Simulation summary

| compound | symmetry | system | theory | remark | result |
|---|---|---|---|---|---|
| In5AlSb6 | P-4m2 | neutral In vacancy (site 1 of 3), 24-atom cell | r²SCAN+SOC | - | calculated highest occupied to lowest unoccupied eigenvalue gap 0.000 eV |
| silver gold gallium fluoride Ag$_2$AuGaF$_6$ | C2/m | - | DFT-HSE06 | - | calculated maximum bandgap in the neighbourhood of the Fermi energy 2.840 eV; calculated highest occupied to lowest unoccupied eigenvalue gap 2.840 eV |
| thallium tantalum selenide TlTaSe$_3$ | Pnma | (010)-oriented surface, 7.2 Å film | DFT-r2SCAN | - | γ$_{surf}$ 0.18 J m-2 |
| cobalt gold silicide Co$_2$AuSi$_4$ | R$\bar{3}$m | Ag$_{\mathrm{Au}}$ center, 1 in 4 | DFT-PBEsol | - | N(E) within ~0.4 eV of E$_F$ 0.398 states/eV per atom |
| calcium magnesium scandium oxide CaMgSc$_4$O$_8$ | R3m | Cd$_{\mathrm{Sc}}$ center (4-fold site), 1 in 16 | DFT-HSE06 | - | calculated maximum bandgap in the neighbourhood of the Fermi energy 5.185 eV; calculated highest occupied to lowest unoccupied eigenvalue gap 0.000 eV; M$_{tot}$ per cell 1 Bohr magnetons; maximum site-projected spin moment 0.144 Bohr magnetons |
| magnesium mercury sulfide MgHgS$_2$ | Cm | (010)-oriented surface, 7.6 Å film | HISS | - | ionization potential 6.88 eV |
| SnWMoS6 | - | neutral S vacancy (next to 1 Sn and 2 W) in a sheet, 27-atom cell | HSE12 | doubtful: the k-mesh, or the interpolation on it, may be too coarse | ionization potential 6.03 eV |
| intermetallic LaPtPdIn | P6$_3$mc | - | optB86b-vdW | doubtful: it includes the strain energy of another functional's geometry | ΔE$_f$ -0.87 eV per atom |
| intermetallic ScZr$_2$Al | P4/mmm | Hf$_{\mathrm{Zr}}$ center, 25% Hf | WC | - | N(E) within ~0.4 eV of E$_F$ 0.973 states/eV per atom |
| Hf$_2$S$_3$Se$_3$Zr | P31m | nanosheet, 2 layers | HSE06+D3 | doubtful | ionization potential 6.42 eV |
| intermetallic VPd | P4/nmm | (001)-oriented surface, 17.8 Å film | DFT-PBEsol | - | γ$_{surf}$ 1.92 J m-2 |
| Hf4S4SeTe3 | P1 | - | r²SCAN+D3(BJ) | doubtful: the average over energy may be far from the value at the Fermi level itself, and can even change the other way | N(E) within ~0.4 eV of E$_F$ 0.157 states/eV per atom |
| In2Al | Fddd | - | r²SCAN+rVV10 | doubtful: it includes the strain energy of another functional's geometry | ΔE$_f$ 0.09 eV per atom |
| Hf2NbC3 | P-3m1 | (10-10) surface, 5.6 Å film | DFT-r2SCAN | - | mean nearest-neighbor separation 2.096 angstrom; film thickness measured between the outermost atomic centers 4.280 angstrom; shortest interatomic distance 2.031 angstrom |
| intermetallic Ba$_2$In$_5$Ga$_3$ | P$\bar{4}$m2 | Ga$_{\mathrm{i}}^{0}$ center, 30-atom cell, from the pure elements | r²SCAN+SOC | doubtful: it includes the strain energy of another functional's geometry | energy of formation 1.58 eV |
| intermetallic ZrAg$_2$In | Fm$\bar{3}$m | (110)-oriented surface, 4.7 Å film | DFT (LDA) | - | calculated E$_g$ 0.00 eV |